DFT results

Aluminum-site lead (Pb(Al)) in CuAu-ordered Ga0.5Al0.5As (ordered alloy) was studied in DD-RSH-CAM (remark: this method missed its lab check on levels), where its zero-phonon energy for hole capture at a centre of charge 0 equals 1.56 eV, its lattice relaxation energy for hole capture by the 0 charge state equals 0.21 eV, its average vibrational quantum for hole capture by a center of charge 0 equals 27 meV, its lower bound to the Huang-Rhys S factor for hole capture at a centre in charge state 0 equals 7.8, its classical hole capture barrier (q = 0) equals 2.20 eV and its luminescence band maximum for radiative capture of a hole by the defect with charge 0 equals 1.35 eV.

Within r2SCAN+rVV10 with HSE06 band edges, interstitial Ti in zinc-blende InP (F-43m) (remark: a lower state may be missing; an unsure finite-size correction) is found to have a ZPL position for electron capture by a center of charge +3 of 0.93 eV, a relaxation energy for electron capture in charge state +3 of 0.18 eV, an average phonon energy for electron capture in charge state +3 of 31 meV, a Huang–Rhys factor S (lower bound, electron capture, q = +3) of 5.7, a classical energy barrier to non-radiative electron capture by the defect in charge state +3 of 0.78 eV and a PL FWHM (300 K, electron capture, initial charge +3) of 0.24 eV.